DFT results

| formula | space group | method | maximum zone-centre phonon frequency ω_max of the modelled cell [cm^-1] |
|---|---|---|---|
| La2AlGaO6 | R-3, rhombohedral | DFT-r2SCAN | 745.7 |